First-principles data

Q: What does rev-vdW-DF2 give for MoCl on I/Mo(110) at an I precoverage of 6.2 atoms/nm² (1.12 nm² cell)?
A: The shortest bond from adsorbate Mo to surface Mo is 2.39 Å and the Mo-Cl bond length within the adsorbate is 2.34 Å.

Task: estimate the rev-vdW-DF2 result for MoO2(NH)Cl2 adsorbed on the Mo/N-terminated (001) surface of β-Mo2N.
Answer: shortest bond from adsorbate Mo to surface Mo 2.86 Å, shortest bond from adsorbate Cl to surface Mo 2.44 Å, shortest bond from adsorbate N to surface Mo 1.97 Å, shortest bond from adsorbate O to surface Mo 1.92 Å, longest Mo-Cl bond length within the adsorbate 2.67 Å and Mo-N bond length within the adsorbate 1.92 Å